Computed values

* orthorhombic BaO6SrZr2 [Amm2]: DFT-LDA (remark: doubtful: it includes the strain energy of another functional's geometry) formation energy per atom -3.66 eV/atom
* trigonal GaInSb2 [P3m1]: DFT-LDA formation energy per atom -0.08 eV/atom